Calculations on Sb_{i} (q = 0) in GeBi3SbSe7 (P3m1) (36-atom simulation cell, with respect to the elemental phases) with rVV10 yield a defect formation enthalpy ΔHf of 2.39 eV.
Calculations on the (100) surface of Co2Sb (P4/nmm) (9.3 Å film) with LDA yield a magnetization M of 0.61 Bohr magnetons per atom.
With GGA-PBEsol, we obtain for the thortveitite-type In2Si2O7(110) surface (10.4-Å-thick slab) an E_vac − E_VBM of 7.32 eV.
With SevenNet-l3i5 (machine-learned potential), we obtain for InGaAl10As12 (Amm2) a longitudinal wave velocity of the polycrystalline aggregate of 5.166 km/s, a shear sound speed (polycrystalline) of 2.804 km/s and an elastic Debye temperature θD of 322.4 K.
Calculations on the (10-10) surface of Sn3SSe2 (P-3m1) (10.8 Å film) with LAK yield an electron affinity of 3.94 eV.
With RPBE, we obtain for Cd3ZnTe4 (P-43m) a calculated energy band gap of 0.80 eV.
Calculations on Al3As2Sb (Imm2) with GGA-PBE yield a heat of formation of -0.36 eV per atom.
With GGA-PBEsol, we obtain for La_{Ba} in cotunnite-type BaH2 (sublattice concentration 1/8) a substitutional energy of 0.42 eV.
In experiments on bulk AlAs (zincblende, F-43m), the smallest direct gap is 2.95 eV (300 K). Calculations on the (10-10) surface of wurtzite AlAs (P63mc) (7.0 Å film) with HSE03 yield a calculated direct band gap of 2.241 eV.
With PBE+D3(BJ), we obtain for Bi_{Mo} in WMoS2Se2 (P-6m2) (sublattice concentration 1/4) a lattice parameter along the a axis of 3.322 Å, a cell parameter along the c axis of 12.20 Å, a ⟨dNN⟩ (dopant site, 6-fold coordination) of 2.639 Å and a relative change in mean atomic volume of 5.183 %.
Calculations on HfWS2Se2 (P3m1) with optB88-vdW yield a D(E) averaged from about 0.4 eV below to about 0.4 eV above EF of 0.192 states/eV per atom.
With GGA-PBEsol, we obtain for Ta2GeSi3 (Amm2) a D(E) averaged from about 0.2 eV below to about 0.2 eV above EF of 0.279 states/eV per atom.
With LDA, we obtain for a two-dimensional crystal of HfTiSe4 (C2/m) (N = 2 layers) a vacuum work function of 5.60 eV.
With PET-OMAD-S (machine-learned potential), we obtain for the MnP-type VAs(001) surface (Pnma) (9.4-Å-thick slab) a γ_surf of 1.84 J/m².
With RPBE+D3, we obtain for a neutral B interstitial in LaBN2 (P-1) (24-atom cell, from the pure elements) (remark: doubtful: it includes the strain energy of another functional's geometry) a defect formation enthalpy ΔHf of 3.63 eV.
With GGA-PBEsol, we obtain for InBGa4Al6Sb12 (Cm) (remark: doubtful) an average electron effective mass of 0.07 m_e.